First-principles data

tetragonal SiS2 (110) [I-42d], 9.5 Å film | GGA-PBE | electron affinity χ: 4.29 eV
TlInN2 [P3m1], neutral In-on-Tl antisite (site 2 of 2), 32-atom cell | GGA-PBEsol | mean radial displacement of the defect's first coordination shell (positive outward): -0.072 Å | largest displacement magnitude among host-lattice atoms: 0.085 Å
monoclinic Nb6C5 [C2/m], O substituting for C (site 3 of 3), 6.67% O | GGA-PBE | D(E) averaged from about 0.4 eV below to about 0.4 eV above E_F: 0.381 states/eV per atom
NiAl, (001)-oriented slab, about 10 Å thick (on the ordered crystal's own axes) | GGA-PBE | lattice parameter along the a axis: 2.737 Å | lattice parameter b: 3.619 Å | avg. NN distance r_NN: 2.444 Å | thickness excluding van der Waals radii: 8.422 Å